Computed values

According to r²SCAN, Ga2FeTi6 [#189] has a μ0M of 0.10 T and a spin polarization at the Fermi level of -4 %.